DFT results

With CCSD(T)//ωB97X-D3(BJ), we obtain for NFCl2 → NFCl + Cl (gas phase) (remark: not checked against measurements) a bond dissociation energy at 0 K of 1.50 eV.

With transition-state theory on r²SCAN+rVV10, we obtain for the reaction Hf(NMe2)4 → C8H23HfN4* + H* (by C-H scission; Hf(NMe2)4 = tetrakis(dimethylamido)hafnium) at a full inhibitor layer of 2,2,6,6-tetramethyl-3,5-heptanedione (enol) (bound by Hthd → C11H19O2* + ½ H2; 1.3 per nm²), less one molecule per cell, on clean W(110) (1.48 nm² supercell, gas pressure 10 Pa) (remark: not checked against measurements; with estimated vibrations) a Arrhenius activation energy of the reaction from the adsorbed state (250 °C) of 0.41 eV, a log10 of the prefactor of the reaction from the adsorbed state in s⁻¹ (250 °C) of 13.1, a log10 of the rate constant of the reaction from the adsorbed state in s⁻¹ (250 °C) of 9.2, a log10 of the reverse rate constant in s⁻¹ (250 °C) of 1.2 and a log10 of the reaction probability per collision (250 °C) of 0.0.

With optB86b-vdW, we obtain for a 5-layer stack of WSe2 in AbA BcB CbC BcB CbC stacking (site letters run upward through the stack, cations lowercase and anions uppercase) (remark: not checked against measurements) a valence band maximum relative to the vacuum above of -5.057 eV and a conduction band minimum relative to the vacuum above of -3.999 eV.

Calculations on B20 PdAl with RPBE//rev-vdW-DF2 (remark: counts from a falsely ferromagnetic state of an element) yield a harmonic enthalpy of formation at 298 K of -0.883 eV/atom.

With RPBE, we obtain for an adsorbed Ru atom on Al-terminated RuAl(100) (CsCl type) (unreconstructed surface, lowest-energy termination) (remark: the same calculation in r2SCAN missed its lab check on pure metals' adatoms; uses lower magnetic states in which it wasn't relaxed) a migration barrier of 1.41 eV and an activation energy of diffusion, formation plus migration (stoichiometric crystal at 300 °C) of 2.78 eV.

Calculations on a Zn atom (bonded to 5 O; 3.93 Å from the defect) at an O vacancy (charge 0; the missing O was bonded to 1 In, 1 Ga and 2 Zn; nearest metals Ga at 1.8 Å, In at 2.3 Å, Zn at 2.5 Å, Zn at 2.5 Å and Zn at 3.2 Å) in InGaZnO4 in the amorphous state with DFT-r2SCAN (remark: not checked against measurements; a learned potential made the glass; with the core hole its sign may differ) yield an initial-state Zn 1s binding-energy shift (relative to its element's mean in the defect-free film) of -0.32 eV and an initial-state Zn 1s binding-energy shift (relative to the same atom without the defect) of 0.16 eV.

With RPBE//rev-vdW-DF2, we obtain for Mo(111): cyclo[C(CH2CH3)CH2CH2CH2CH2CH]* → cyclo[C(CH2CH3)CH2CH2CH2CHCH]* + H* an energy of the transition state relative to the gas-phase reactant of 0.52 eV.

Calculations on an O atom (bonded to 2 In, 1 Ga and 1 Zn; to 2 In and 1 Ga without the defect; 3.66 Å from the defect) at an O vacancy holding one H (charge -1; as H on metal; the missing O was bonded to 2 In and 2 Zn; nearest metals Zn at 1.9 Å, In at 1.9 Å, Zn at 2.3 Å, In at 2.6 Å and Zn at 3.7 Å) in non-crystalline In–Ga–Zn oxide with [In]:[Ga]:[Zn] = 2:1:3 with LAK on r²SCAN geometries (remark: such values missed their lab check; a learned potential made the glass; it may ionize in a larger cell; metals trap two of the electrons, and in HSE06 such forms are almost never as stable as charge +1) yield a quadrupole coupling C_Q of ¹⁷O of -2.61 MHz.

With ωB97M-V//ωB97X-D3(BJ), we obtain for the gas-phase dissociation PH2F⁻ → PHF⁻ + H (remark: not checked against measurements; the ion is at best metastable) a dissociation energy at 0 K of 1.81 eV.

Calculations on a Ga atom (bonded to 5 O; 3.87 Å from the defect) at interstitial H (charge -1; as H on metal; nearest metals Zn at 1.6 Å, In at 1.9 Å, In at 3.0 Å, Zn at 3.3 Å and Zn at 3.3 Å) in non-crystalline In–Ga–Zn oxide with [In]:[Ga]:[Zn] = 2:2:1 with DFT-r2SCAN (remark: not checked against measurements; a learned potential made the glass; usually not the lowest form at this charge; includes a lasting rearrangement of the glass; without the cell's charged background, about 0.2 eV higher per unit of positive charge; with the core hole its sign may differ) yield an initial-state Ga 1s binding-energy shift (relative to its element's mean in the defect-free film) of -0.49 eV and an initial-state Ga 1s binding-energy shift (relative to the same atom without the defect) of -0.13 eV.

Calculations on the reaction Cl* + H* → HCl(g) (recombinative desorption) at neighbouring atoms of two dimers in one row (Si-Cl and Si-H) on otherwise H-terminated 1 ML Si on Ge(001)-(2×1) (2.56 nm² surface cell) with HSE06-D3(BJ)//r²SCAN+rVV10 with a ωB97M-V cluster correction (remark: not checked against measurements; a state with two lone dangling bonds may have a lower, spin-polarized form) yield a reaction energy (to the adsorbed products, before desorption) of 3.19 eV.

With unimolecular rate theory on r²SCAN-D4//PBE0-D3(BJ), we obtain for gaseous MoOI3 (10 Pa mixed with 100 Pa of N2) (remark: the same calculation in ωB97M-V missed its lab check on main-group rates) a log10 of an upper bound on the total one-step unimolecular decomposition rate in s⁻¹ (100 °C) of -15.8, a log10 of an upper bound on the total one-step unimolecular decomposition rate in s⁻¹ (200 °C) of -9.6, a log10 of an upper bound on the total one-step unimolecular decomposition rate in s⁻¹ (300 °C) of -5.7, a log10 of an upper bound on the total one-step unimolecular decomposition rate in s⁻¹ (400 °C) of -3.1 and a temperature at which an upper bound on the total one-step unimolecular decomposition rate reaches 0.01 s⁻¹ of 455 °C.